1. Y8IrCu2 [C2/m, #12], Mössbauer signal from 193Ir nuclei: DFT-r2SCAN isomer shift at Ir nuclei with respect to a metallic Ir absorber 2.13 mm/s
2. Zr4IrN2 [Cmcm, #63], Mössbauer signal from 193Ir nuclei: DFT-r2SCAN isomer shift at Ir nuclei with respect to a metallic Ir absorber 2.37 mm/s
3. LaSc2NiIr2Sn3 [Amm2, #38], Mössbauer signal from 193Ir nuclei: DFT-r2SCAN isomer shift at Ir nuclei with respect to a metallic Ir absorber 0.80 mm/s
4. CaIrInSn [Cmc21], 193Ir Mössbauer spectrum: DFT-r2SCAN isomer shift at Ir nuclei with respect to a metallic Ir absorber 0.03 mm/s
5. YRuIrGe2 [I-4m2, #119], Mössbauer signal from 193Ir nuclei: DFT-r2SCAN isomer shift at Ir nuclei with respect to a metallic Ir absorber -0.49 mm/s
6. RhIrZn4Si2 [P-6m2, #187], Mössbauer signal from 193Ir nuclei: DFT-r2SCAN isomer shift at Ir nuclei with respect to a metallic Ir absorber 0.57 mm/s
7. La2Mg4RuIr [Amm2], 193Ir Mössbauer spectrum: DFT-r2SCAN isomer shift at Ir nuclei with respect to a metallic Ir absorber 1.75 mm/s
8. TaCoIrZn [F-43m, #216], Mössbauer signal from 193Ir nuclei: DFT-r2SCAN isomer shift at Ir nuclei with respect to a metallic Ir absorber 1.18 mm/s
9. Mg3IrAg2In3 [P-62m], 193Ir Mössbauer spectrum: DFT-r2SCAN isomer shift at Ir nuclei with respect to a metallic Ir absorber -0.30 mm/s
10. La5Ir3Ga2 [I2_13, #199], Mössbauer signal from 193Ir nuclei: DFT-r2SCAN isomer shift at Ir nuclei with respect to a metallic Ir absorber 1.92 mm/s
11. Nb2IrS6 [C2/m, #12], Mössbauer signal from 193Ir nuclei: r2SCAN+rVV10 isomer shift at Ir nuclei with respect to a metallic Ir absorber -0.80 mm/s
12. In8IrO8 [Fm-3m, #225], Mössbauer signal from 193Ir nuclei: DFT-r2SCAN isomer shift at Ir nuclei with respect to a metallic Ir absorber -0.58 mm/s, quadrupole splitting ΔEQ of Ir 0.00 mm/s
13. BaIrAl6 [P4/mmm, #123], Mössbauer signal from 193Ir nuclei: DFT-r2SCAN isomer shift at Ir nuclei with respect to a metallic Ir absorber 0.88 mm/s
14. La3IrAg2 [Cmmm], 193Ir Mössbauer spectrum: DFT-r2SCAN isomer shift at Ir nuclei with respect to a metallic Ir absorber 2.25 mm/s
15. ScZrIr [Pnma, #62], Mössbauer signal from 193Ir nuclei: DFT-r2SCAN isomer shift at Ir nuclei with respect to a metallic Ir absorber 2.54 mm/s
16. Mg3IrCu [Cmcm, #63], Mössbauer signal from 193Ir nuclei: DFT-r2SCAN isomer shift at Ir nuclei with respect to a metallic Ir absorber 0.64 mm/s